DFT results

1. Cu₂AgZn (P4/mmm): AM05 formation energy per atom -0.01 eV atom⁻¹
2. NbRhAl2 (P4/mmm): GGA-PBEsol formation energy per atom -0.69 eV atom⁻¹
3. WMo₂Al (P4₂/mmc): r2SCAN+SOC formation energy per atom -0.19 eV atom⁻¹
4. Ag2InF5 (Immm): PET-MAD-S 1.6 (machine-learned potential) formation energy per atom -1.99 eV atom⁻¹
5. CoNi₂ (I4/mmm): LDA (remark: doubtful: it includes the strain energy of another functional's geometry) formation energy per atom 0.01 eV atom⁻¹
6. CsMg4As3 (P4/mmm): PBEsol+D3(BJ) formation energy per atom -0.65 eV atom⁻¹
7. Sc5Ga3N8 (P4mm): r2SCAN+D3(BJ)-ATM formation energy per atom -1.45 eV atom⁻¹
8. Mg₂ScAg (P4mm): r²SCAN formation energy per atom -0.14 eV atom⁻¹
9. Ag4Au2TaNbS8 (P-4m2): GGA-PBEsol formation energy per atom -0.45 eV atom⁻¹
10. Hf2InN (R3m): MS-B86bl formation energy per atom -0.99 eV atom⁻¹
11. CoBi (P6₃/mmc): LDA formation energy per atom 0.10 eV atom⁻¹
12. CsAuC2 (P42/mmc): HSE06 (remark: doubtful: it includes the strain energy of another functional's geometry) formation energy per atom 0.14 eV atom⁻¹